Relaxed structures from a DFT study of interstitial H near the interface of amorphous HfO2 on monolayer WS2

They can include metastable forms and reference structures, such as a clean host or a free molecule. Learned potentials proposed many of the starting structures, and made any amorphous part.

A periodic cell (H9Hf46O96S32W16, charge -1), relaxed in r2SCAN+rVV10:
199
Lattice="12.6808 0 0 0 10.9819 0 0 0 19.6542" pbc="T T T"
S 7.746 1.437 1.517
S 10.952 1.44 1.537
S 6.16 4.18 1.541
S 9.357 4.162 1.523
S 12.544 4.167 1.538
S 1.442 6.917 1.536
S 7.747 6.92 1.511
S 10.949 6.906 1.493
S 3.027 9.687 1.54
S 6.17 9.685 1.55
S 9.36 9.69 1.513
S 12.551 9.682 1.499
S 1.436 1.44 1.555
S 4.58 1.446 1.559
S 3.008 4.179 1.582
S 4.575 6.938 1.573
W 10.961 8.747 3.044
W 3.008 0.523 3.126
W 6.176 0.526 3.11
W 9.344 0.528 3.075
W 12.53 0.508 3.1
W 1.426 3.261 3.139
W 4.596 3.268 3.133
W 7.761 3.268 3.083
W 10.944 3.272 3.099
W 3.011 6.013 3.134
W 6.179 6.014 3.103
W 9.347 6.01 3.061
W 12.528 6.005 3.089
W 1.436 8.753 3.084
W 4.599 8.764 3.12
W 7.765 8.753 3.074
S 10.916 1.43 4.648
S 9.347 4.193 4.646
S 7.78 6.932 4.642
S 10.921 6.925 4.613
S 9.374 9.647 4.592
S 12.529 9.643 4.626
S 1.407 1.419 4.691
S 4.597 1.433 4.693
S 7.768 1.444 4.655
S 3.015 4.185 4.709
S 6.198 4.189 4.671
S 12.512 4.193 4.679
S 1.416 6.933 4.673
S 4.609 6.932 4.688
S 3.006 9.663 4.673
S 6.202 9.67 4.674
H 9.016 10.049 6.742
H 11.135 7.568 7.112
H 8.889 3.415 7.172
O 11.726 10.637 7.193
O 2.61 2.254 7.441
H 6.162 5.4 7.425
O 12.06 7.596 7.385
O 9.006 10.776 7.373
O 11.974 2.546 7.481
O 6.663 6.232 7.505
Hf 10.601 1.201 7.565
O 1.436 4.661 7.674
O 3.553 6.412 7.666
O 1.915 9.598 7.721
O 5.254 3.797 7.82
O 4.3 9.696 7.791
O 8.825 2.79 7.914
Hf 3.053 0.445 8.204
O 5.16 1.027 8.223
Hf 3.441 4.483 8.299
O 10.886 5.026 8.303
Hf 0.005 9.392 8.35
Hf 0.01 5.829 8.549
O 7.516 8.901 8.521
Hf 0.904 2.763 8.613
Hf 3.215 8.091 8.561
Hf 6.537 2.541 8.676
O 1.082 0.722 8.913
Hf 5.934 10.144 8.856
O 1.248 7.5 9.056
O 7.447 0.636 9.29
Hf 7.118 6.931 9.255
O 9.053 6.474 9.437
O 10.646 8.857 9.425
Hf 9.036 10.03 9.441
O 10.41 0.715 9.457
O 5.24 7.987 9.545
O 7.406 4.44 9.573
Hf 9.537 4.447 9.621
O 2.762 3.13 9.781
O 0.401 4.361 9.909
O 3.132 0.159 10.225
O 3.714 5.411 10.203
O 0.378 9.722 10.329
H 0.264 2.175 10.395
O 5.878 2.516 10.537
O 12.133 6.594 10.467
O 10.95 3.266 10.635
O 3.009 8.26 10.706
O 5.727 10.516 10.785
O 8.394 8.548 10.905
Hf 1.11 0.592 11.007
O 8.46 2.625 11.022
Hf 10.176 7.394 10.95
O 6.435 6.194 11.149
Hf 0.833 7.979 11.152
Hf 10.286 1.569 11.338
Hf 4.543 6.932 11.274
Hf 7.048 1.028 11.441
O 10.176 5.4 11.398
O 8.845 10.928 11.354
Hf 2.963 3.942 11.593
Hf 6.814 4.125 11.583
Hf 12.118 4.707 11.675
Hf 3.938 10.176 11.826
O 1.476 5.323 12.018
O 11.997 0.709 12.212
O 1.896 2.19 12.225
O 11.603 8.288 12.171
O 4.9 4.16 12.402
O 1.974 10.243 12.437
O 5.106 8.579 12.497
Hf 8.235 9.287 12.802
O 4.494 0.593 13.044
O 9.245 7.391 13.042
O 1.506 7.844 13.007
O 6.833 2.388 13.073
O 8.159 4.654 13.068
O 3.728 6.468 13.136
O 7.076 10.841 13.201
O 9.778 1.694 13.32
O 12.271 3.542 13.383
O 12.14 6.123 13.641
O 9.923 9.822 13.574
O 2.765 4.004 13.784
Hf 1.762 6.046 14.001
Hf 11.162 0.351 14.139
Hf 11.033 7.927 14.088
Hf 1.31 2.544 14.157
Hf 8.497 2.99 14.31
O 5.994 5.943 14.25
Hf 4.966 7.715 14.334
Hf 1.577 9.445 14.341
Hf 8.022 6.274 14.415
O 7.13 8.304 14.41
Hf 5.843 0.873 14.451
Hf 4.63 4.448 14.507
O 12.229 9.573 14.593
O 1.708 0.508 14.71
O 3.513 9.079 14.857
O 4.757 2.476 15.187
Hf 11.535 4.752 15.175
O 9.955 6.131 15.163
O 12.419 1.721 15.378
O 0.906 4.562 15.354
O 1.331 7.528 15.364
O 10.153 3.245 15.491
O 7.773 4.508 15.545
O 3.427 5.856 15.501
O 7.482 1.766 15.568
O 5.663 10.306 15.706
O 10.156 0.518 15.836
O 9.876 8.69 15.905
O 2.231 2.569 16.15
O 11.95 6.555 16.385
O 5.209 7.798 16.374
O 7.818 6.921 16.502
Hf 7.036 8.882 16.589
Hf 1.244 0.692 16.746
O 5.254 4.486 16.652
O 1.618 9.649 16.674
Hf 3.857 9.493 16.862
Hf 11.185 2.072 17.057
Hf 4.193 2.433 17.143
Hf 10.138 7.09 17.122
O 11.788 4.082 17.18
Hf 0.796 7.721 17.235
O 8.037 10.504 17.206
Hf 1.188 3.969 17.311
O 3.306 0.512 17.351
Hf 7.168 5.06 17.355
Hf 10.222 10.164 17.372
O 12.034 0.104 17.455
Hf 7.708 1.54 17.53
Hf 3.769 5.979 17.473
O 3.04 7.897 17.836
O 1.588 5.915 17.861
O 11.582 8.436 17.949
O 5.768 1.56 17.978
O 0.504 2.202 18.042
O 3.21 3.987 18.086
O 9.707 1.269 18.223
O 7.792 3.427 18.178
O 5.618 9.401 18.174
O 9.14 5.648 18.263
O 8.942 8.487 18.294
O 5.643 6.115 18.542
H 9.516 4.843 18.637
H 5.819 10.267 18.561
H 5.799 6.97 18.964
H 8.829 8.287 19.228

A periodic cell (H9Hf46O96S32W16, charge -1), relaxed in r2SCAN+rVV10:
199
Lattice="12.6808 0 0 0 10.9819 0 0 0 19.6542" pbc="T T T"
S 11.038 1.927 1.345
S 12.646 10.129 1.322
S 1.564 1.926 1.366
S 4.686 1.929 1.41
S 7.838 1.911 1.381
S 9.448 4.635 1.429
S 3.133 4.678 1.442
S 12.633 4.651 1.386
S 1.539 7.383 1.4
S 7.838 7.371 1.443
S 11.026 7.361 1.382
S 3.14 10.145 1.398
S 6.277 10.145 1.433
S 9.443 10.142 1.357
S 6.278 4.649 1.451
S 4.692 7.409 1.467
W 9.453 0.994 2.91
W 12.636 0.992 2.878
W 1.533 9.229 2.931
W 11.049 9.225 2.897
W 3.108 0.999 2.964
W 6.266 0.998 2.963
W 1.531 3.739 2.961
W 4.698 3.737 3.004
W 7.864 3.731 2.977
W 11.05 3.731 2.953
W 3.11 6.491 3.011
W 6.271 6.477 3.021
W 9.45 6.471 2.975
W 12.624 6.479 2.956
W 4.698 9.235 3.002
W 7.874 9.226 2.965
S 11.06 1.876 4.45
S 12.627 10.155 4.439
S 1.492 1.896 4.491
S 7.858 1.895 4.486
S 9.467 4.635 4.542
S 12.621 4.651 4.526
S 1.505 7.419 4.536
S 11.037 7.421 4.496
S 9.486 10.147 4.471
S 3.087 10.154 4.534
S 6.301 10.154 4.549
S 4.684 1.896 4.551
S 3.1 4.645 4.564
S 6.291 4.639 4.572
S 4.691 7.41 4.586
S 7.88 7.405 4.555
O 9.356 1.269 6.624
H 8.685 0.591 6.766
H 11.22 7.128 7.059
O 2.435 1.68 7.248
O 12.048 10.15 7.207
O 12.101 2.288 7.39
H 8.852 2.47 7.433
H 6.319 5.291 7.407
O 12.102 7.146 7.449
Hf 10.993 0.715 7.639
O 6.657 6.173 7.623
O 3.594 6.435 7.558
O 1.552 4.498 7.659
H 9.545 10.13 7.663
O 5.249 3.705 7.756
O 4.32 9.505 7.888
O 8.417 3.044 8.122
O 1.922 9.448 8.096
Hf 3.091 0.196 8.345
O 5.126 0.862 8.279
Hf 3.554 4.583 8.26
Hf 1.081 2.57 8.381
O 10.996 4.66 8.472
Hf 12.671 8.883 8.528
Hf 0.056 5.512 8.644
O 7.542 8.752 8.578
Hf 6.457 2.453 8.704
Hf 3.273 7.927 8.743
Hf 5.986 9.998 8.896
O 7.499 0.464 9.192
O 1.288 7.188 9.151
O 0.913 0.848 9.353
Hf 7.133 6.774 9.398
O 10.497 0.45 9.536
O 9.088 6.223 9.465
O 10.706 8.58 9.522
Hf 9.096 9.796 9.491
O 2.987 2.995 9.569
Hf 9.444 4.188 9.638
O 5.24 7.809 9.69
O 7.255 4.428 9.755
O 0.687 3.994 10.084
O 3.583 5.437 10.122
O 3.099 10.953 10.353
O 12.099 6.287 10.488
O 0.447 9.404 10.466
O 5.875 2.373 10.595
O 11.057 3.002 10.621
O 5.766 10.39 10.822
O 3.002 8.059 10.9
O 8.404 8.31 10.938
O 8.489 2.493 11.025
Hf 10.153 7.116 11.026
Hf 1.082 0.27 11.249
O 6.465 6.138 11.345
Hf 0.856 7.607 11.286
Hf 10.243 1.383 11.354
Hf 2.684 3.834 11.374
O 8.801 10.752 11.365
Hf 7.05 0.913 11.466
O 10.154 5.119 11.494
Hf 4.533 6.68 11.459
Hf 6.705 4.034 11.667
Hf 12.074 4.463 11.694
Hf 3.982 9.974 11.878
O 1.412 5.402 12.013
O 1.7 2.108 12.123
O 4.712 4.27 12.25
O 11.592 8.017 12.205
O 11.971 0.568 12.261
O 5.173 8.416 12.54
O 2.056 10.093 12.588
Hf 8.196 9.132 12.813
O 4.486 0.426 13.084
O 6.765 2.288 13.089
O 8.107 4.524 13.117
O 9.217 7.229 13.084
O 1.433 7.747 13.152
O 7.09 10.738 13.241
O 9.736 1.548 13.343
O 3.675 6.423 13.347
O 12.236 3.419 13.43
O 9.899 9.667 13.563
O 2.658 3.891 13.675
O 12.13 5.996 13.773
Hf 1.685 5.92 14.093
Hf 10.994 7.788 14.128
Hf 11.102 0.209 14.204
Hf 1.259 2.433 14.187
Hf 8.466 2.868 14.337
O 5.935 5.817 14.307
Hf 5.001 7.665 14.414
Hf 5.818 0.746 14.484
Hf 4.506 4.366 14.486
Hf 7.985 6.136 14.459
O 7.141 8.18 14.458
Hf 1.55 9.307 14.468
O 12.186 9.441 14.625
O 1.657 0.396 14.74
O 3.494 8.955 14.939
O 4.705 2.386 15.145
O 9.928 6.034 15.219
Hf 11.483 4.634 15.267
O 12.373 1.607 15.402
O 0.848 4.393 15.399
O 10.112 3.118 15.524
O 1.307 7.383 15.488
O 7.448 1.65 15.585
O 7.756 4.384 15.584
O 3.271 5.56 15.615
O 5.657 10.142 15.712
O 10.101 0.393 15.874
O 9.84 8.587 15.947
O 2.203 2.454 16.159
O 5.188 7.663 16.436
O 11.919 6.392 16.52
O 7.776 6.8 16.537
O 5.206 4.347 16.679
Hf 7.034 8.764 16.654
O 1.581 9.528 16.741
Hf 1.223 0.577 16.78
Hf 3.838 9.357 16.936
Hf 11.156 1.943 17.098
Hf 4.171 2.33 17.129
O 11.75 3.936 17.246
Hf 10.1 6.99 17.169
O 8.004 10.404 17.248
Hf 0.763 7.585 17.348
O 3.287 0.392 17.35
Hf 1.159 3.837 17.362
Hf 7.112 4.945 17.378
Hf 10.184 10.052 17.437
Hf 3.712 5.81 17.547
O 11.998 10.972 17.471
Hf 7.679 1.439 17.552
O 5.736 1.432 17.945
O 3.005 7.755 17.882
O 1.548 5.768 17.965
O 11.542 8.35 17.988
O 0.486 2.066 18.069
O 3.169 3.817 18.141
O 9.674 1.157 18.249
O 7.745 3.322 18.202
O 9.094 5.528 18.246
O 5.606 9.272 18.218
O 8.89 8.386 18.317
H 9.479 4.74 18.646
O 5.583 5.999 18.563
H 5.814 10.118 18.642
H 5.717 6.85 19
H 8.7 8.165 19.237

A periodic cell (H9Hf46O96S32W16, charge -1), relaxed in r2SCAN+rVV10:
199
Lattice="12.6808 0 0 0 10.9819 0 0 0 19.6542" pbc="T T T"
S 1.518 1.461 1.514
S 4.663 1.472 1.527
S 7.819 1.463 1.484
S 11.032 1.458 1.492
S 3.094 4.207 1.546
S 6.242 4.206 1.517
S 9.436 4.184 1.497
S 12.62 4.187 1.497
S 1.523 6.942 1.495
S 7.826 6.939 1.491
S 11.023 6.925 1.457
S 3.111 9.71 1.503
S 6.252 9.709 1.524
S 9.44 9.706 1.474
S 12.634 9.698 1.463
S 4.658 6.968 1.551
W 9.422 0.545 3.029
W 9.432 6.031 3.036
W 12.608 6.029 3.045
W 7.848 8.775 3.045
W 11.041 8.763 3.008
W 3.089 0.546 3.087
W 12.609 0.528 3.058
W 6.255 0.552 3.081
W 1.507 3.284 3.093
W 4.676 3.294 3.102
W 7.841 3.29 3.056
W 11.023 3.285 3.063
W 3.086 6.039 3.098
W 6.258 6.038 3.082
W 1.523 8.774 3.051
W 4.676 8.794 3.091
S 1.487 1.444 4.649
S 10.989 1.433 4.6
S 7.854 1.462 4.621
S 6.277 4.211 4.646
S 9.434 4.21 4.618
S 12.594 4.216 4.63
S 11.013 6.948 4.588
S 1.49 6.954 4.636
S 7.864 6.955 4.618
S 3.083 9.697 4.642
S 6.281 9.696 4.646
S 9.46 9.671 4.557
S 12.613 9.661 4.584
S 4.671 1.458 4.661
S 3.089 4.213 4.669
S 4.68 6.958 4.659
H 8.836 10.024 6.724
O 1.911 8.691 7.125
O 11.836 2.544 7.195
H 8.956 3.393 7.184
O 11.83 10.631 7.181
H 6.189 5.495 7.403
O 9.026 10.718 7.362
Hf 10.605 1.081 7.54
O 2.499 2.637 7.451
O 6.766 6.271 7.512
O 11.964 7.63 7.515
O 1.406 4.957 7.665
O 3.766 6.374 7.667
H 11.015 7.755 7.667
H 1.738 0 7.793
O 5.309 3.844 7.833
O 8.844 2.784 7.933
Hf 0.38 9.398 8.081
O 5.197 1.143 8.205
Hf 0.668 3.081 8.288
Hf 3.481 4.5 8.294
O 3.969 9.958 8.256
O 11.067 4.906 8.447
Hf 3.212 8.037 8.51
O 7.458 8.939 8.512
Hf 3.165 1.071 8.619
Hf 6.637 2.626 8.676
Hf 0.035 6.003 8.676
Hf 5.847 10.187 8.879
O 1.319 7.547 9.248
O 7.41 0.639 9.305
Hf 7.152 6.964 9.28
O 10.374 0.682 9.449
O 0.911 1.51 9.43
O 9.104 6.408 9.447
O 5.269 7.986 9.533
O 10.526 8.769 9.509
Hf 9 9.986 9.451
O 7.45 4.436 9.594
Hf 9.589 4.386 9.684
O 3.247 2.97 9.802
O 0.605 4.322 9.955
O 0.47 9.868 10.088
O 3.567 5.468 10.222
O 3.009 0.336 10.488
O 5.949 2.536 10.534
O 11.121 3.154 10.622
O 12.181 6.607 10.607
O 3.05 8.351 10.772
O 5.616 10.594 10.794
O 8.297 8.476 10.914
O 8.524 2.647 11.011
Hf 10.161 7.359 10.987
O 6.402 6.169 11.128
Hf 1.03 0.613 11.178
Hf 0.815 8.193 11.191
Hf 10.246 1.54 11.331
Hf 4.517 6.954 11.26
Hf 7.044 1.025 11.423
O 10.219 5.317 11.411
O 8.811 10.885 11.359
Hf 2.958 3.917 11.555
Hf 6.8 4.14 11.594
Hf 12.183 4.674 11.698
Hf 3.879 10.135 11.868
O 1.462 5.254 12.116
O 11.936 0.715 12.245
O 1.7 2.29 12.187
O 11.57 8.385 12.177
O 4.877 4.157 12.38
O 1.813 10.107 12.415
O 5.157 8.569 12.498
Hf 8.172 9.253 12.803
O 9.235 7.365 13.039
O 1.456 7.803 13.035
O 6.811 2.367 13.061
O 8.152 4.638 13.078
O 3.713 6.483 13.135
O 4.339 0.5 13.189
O 6.993 10.81 13.157
O 9.726 1.668 13.321
O 12.206 3.543 13.44
O 9.843 9.815 13.607
O 12.097 6.132 13.675
O 2.787 3.939 13.784
Hf 1.761 6.027 14.015
Hf 11.002 7.926 14.093
Hf 11.085 0.334 14.18
Hf 1.259 2.567 14.194
O 5.981 5.926 14.238
Hf 8.47 2.968 14.327
Hf 4.958 7.702 14.326
Hf 8.007 6.251 14.433
O 7.129 8.283 14.43
Hf 1.521 9.395 14.389
Hf 5.806 0.833 14.454
Hf 4.624 4.42 14.51
O 12.176 9.568 14.616
O 1.648 0.487 14.681
O 3.479 9.043 14.845
O 4.758 2.457 15.198
Hf 11.504 4.739 15.196
O 9.933 6.124 15.191
O 12.38 1.708 15.401
O 0.891 4.527 15.359
O 1.278 7.499 15.396
O 10.118 3.227 15.512
O 7.738 4.487 15.549
O 3.406 5.819 15.5
O 7.458 1.731 15.569
O 5.647 10.266 15.706
O 10.108 0.51 15.871
O 9.873 8.67 15.927
O 2.206 2.538 16.156
O 5.183 7.768 16.372
O 11.934 6.495 16.463
O 7.792 6.894 16.517
Hf 7.012 8.85 16.611
Hf 1.216 0.669 16.739
O 5.235 4.468 16.654
O 1.589 9.625 16.673
Hf 3.834 9.461 16.856
Hf 11.16 2.049 17.087
Hf 4.177 2.4 17.143
Hf 10.121 7.068 17.147
O 11.773 4.043 17.198
O 8.012 10.472 17.219
O 3.287 0.481 17.332
Hf 1.169 3.937 17.329
Hf 0.772 7.686 17.274
Hf 7.148 5.033 17.367
Hf 10.198 10.137 17.409
O 12.009 0.079 17.458
Hf 7.691 1.508 17.534
Hf 3.751 5.949 17.473
O 3.013 7.871 17.832
O 1.58 5.879 17.88
O 5.751 1.53 17.977
O 11.56 8.422 17.976
O 0.492 2.165 18.056
O 3.195 3.953 18.083
O 7.781 3.396 18.174
O 5.583 9.373 18.178
O 9.684 1.232 18.252
O 9.116 5.621 18.27
O 8.911 8.46 18.309
O 5.621 6.083 18.541
H 5.782 10.236 18.571
H 9.493 4.823 18.66
H 5.772 6.918 19.001
H 8.783 8.249 19.239

A periodic cell (H9Hf46O96S32W16, charge +1), relaxed in r2SCAN+rVV10:
199
Lattice="12.6808 0 0 0 10.9819 0 0 0 19.6542" pbc="T T T"
S 1.316 1.458 1.511
S 4.472 1.463 1.517
S 7.641 1.46 1.496
S 10.834 1.467 1.523
S 2.895 4.201 1.534
S 6.059 4.197 1.505
S 9.249 4.182 1.509
S 12.418 4.19 1.505
S 1.325 6.945 1.496
S 7.643 6.944 1.482
S 10.829 6.93 1.469
S 4.464 6.963 1.527
S 2.909 9.707 1.503
S 6.057 9.711 1.522
S 9.243 9.721 1.49
S 12.43 9.704 1.471
W 9.234 6.032 3.042
W 7.647 8.775 3.045
W 10.842 8.771 3.018
W 2.892 0.546 3.082
W 6.064 0.549 3.081
W 12.413 0.531 3.069
W 9.23 0.552 3.061
W 1.311 3.283 3.089
W 4.485 3.288 3.085
W 7.65 3.289 3.063
W 10.833 3.293 3.087
W 2.898 6.035 3.085
W 6.066 6.036 3.062
W 12.416 6.032 3.053
W 1.32 8.777 3.052
W 4.483 8.788 3.083
S 1.292 1.443 4.633
S 10.809 1.443 4.642
S 7.649 1.465 4.638
S 6.077 4.214 4.632
S 9.232 4.216 4.63
S 12.412 4.224 4.641
S 10.813 6.949 4.587
S 1.311 6.953 4.63
S 4.494 6.952 4.639
S 7.658 6.954 4.611
S 2.889 9.691 4.639
S 6.083 9.692 4.641
S 9.25 9.665 4.566
S 12.411 9.666 4.599
S 4.478 1.458 4.651
S 2.907 4.204 4.657
H 9.074 10.104 6.681
H 11.284 7.399 6.948
H 9.01 3.403 7.184
O 2.315 1.758 7.297
O 12.056 2.627 7.321
H 6.311 5.387 7.394
O 12.147 7.484 7.375
O 11.996 10.719 7.356
O 9.222 10.753 7.379
Hf 10.754 1.208 7.592
O 1.613 4.741 7.629
O 6.705 6.258 7.56
O 3.639 6.595 7.617
O 5.326 3.821 7.818
O 4.394 9.682 7.77
O 8.933 2.807 7.95
O 1.962 9.764 8.019
O 5.269 1.02 8.16
Hf 3.295 0.416 8.267
Hf 1.064 2.886 8.3
Hf 3.634 4.739 8.317
O 11.015 4.966 8.398
Hf 12.678 9.249 8.408
O 7.64 8.889 8.484
Hf 0.102 5.811 8.614
Hf 3.274 8.178 8.648
Hf 6.644 2.57 8.654
Hf 6.065 10.107 8.801
O 1.307 7.498 9.092
O 7.515 0.618 9.268
Hf 7.214 6.95 9.286
O 10.748 8.826 9.438
Hf 9.138 10.023 9.43
O 10.409 0.734 9.483
O 9.137 6.409 9.464
O 2.942 3.175 9.556
O 7.472 4.42 9.581
O 5.33 8.043 9.582
O 0.335 1.572 9.72
Hf 9.61 4.384 9.657
O 0.586 4.281 9.932
H 12.301 2.198 10.071
O 2.976 0.26 10.246
O 3.714 5.54 10.185
O 0.46 9.752 10.34
O 5.944 2.511 10.494
O 12.196 6.557 10.489
O 11.144 3.135 10.645
O 5.692 10.577 10.69
O 3.072 8.31 10.766
O 8.46 8.519 10.882
O 8.537 2.632 11.023
Hf 10.225 7.333 10.989
O 6.492 6.202 11.146
Hf 0.868 7.975 11.208
Hf 1.099 0.516 11.317
Hf 4.623 6.969 11.342
Hf 7.053 1.017 11.423
Hf 10.239 1.528 11.403
O 10.267 5.307 11.415
O 8.852 10.899 11.353
Hf 2.93 3.962 11.469
Hf 6.825 4.129 11.584
Hf 12.213 4.681 11.698
Hf 3.996 10.193 11.797
O 1.532 5.402 11.997
O 1.802 2.281 12.15
O 11.645 8.284 12.169
O 12.001 0.728 12.296
O 4.867 4.216 12.295
O 5.184 8.637 12.496
O 2.059 10.208 12.515
Hf 8.27 9.272 12.797
O 4.525 0.618 13
O 6.844 2.396 13.036
O 9.294 7.366 13.018
O 8.177 4.65 13.05
O 1.51 7.865 13.056
O 3.764 6.551 13.169
O 7.077 10.823 13.158
O 9.769 1.659 13.364
O 12.3 3.551 13.404
O 12.179 6.119 13.638
O 9.948 9.808 13.581
O 2.786 4.015 13.712
Hf 1.804 6.057 14.023
Hf 11.062 7.914 14.119
Hf 11.166 0.335 14.23
Hf 1.326 2.59 14.2
O 6.009 5.957 14.212
Hf 8.509 2.999 14.325
Hf 5.87 0.866 14.448
Hf 8.045 6.266 14.411
Hf 5.038 7.772 14.361
O 7.188 8.297 14.403
Hf 1.608 9.426 14.43
Hf 4.642 4.459 14.482
O 12.246 9.562 14.618
O 1.693 0.526 14.698
O 3.554 9.094 14.885
O 4.769 2.477 15.149
Hf 11.553 4.759 15.19
O 9.978 6.138 15.157
O 12.427 1.752 15.402
O 0.934 4.553 15.353
O 1.387 7.517 15.404
O 7.49 1.755 15.549
O 10.164 3.257 15.495
O 7.776 4.511 15.528
O 3.43 5.804 15.506
O 5.716 10.274 15.671
O 10.148 0.535 15.88
O 9.896 8.699 15.923
O 2.251 2.581 16.15
O 11.97 6.595 16.354
O 5.248 7.785 16.385
O 7.847 6.91 16.49
O 5.276 4.48 16.623
Hf 7.089 8.875 16.62
O 1.632 9.657 16.681
Hf 1.265 0.709 16.76
Hf 3.898 9.496 16.891
Hf 11.2 2.09 17.093
Hf 4.228 2.45 17.125
Hf 10.153 7.091 17.134
O 11.81 4.107 17.185
O 8.067 10.51 17.216
O 3.333 0.519 17.328
Hf 1.213 3.98 17.33
Hf 0.813 7.725 17.271
Hf 7.189 5.059 17.356
Hf 10.238 10.167 17.423
O 12.053 0.11 17.451
Hf 7.732 1.54 17.528
Hf 3.793 5.976 17.477
O 3.065 7.9 17.833
O 5.792 1.561 17.948
O 1.6 5.922 17.873
O 0.519 2.214 18.048
O 11.587 8.43 17.977
O 3.237 3.993 18.078
O 9.73 1.266 18.249
O 7.827 3.424 18.155
O 5.659 9.412 18.166
O 9.149 5.65 18.259
O 8.927 8.479 18.286
O 5.661 6.08 18.535
H 5.859 10.266 18.578
H 9.52 4.865 18.68
H 5.823 6.878 19.053
H 8.785 8.269 19.214
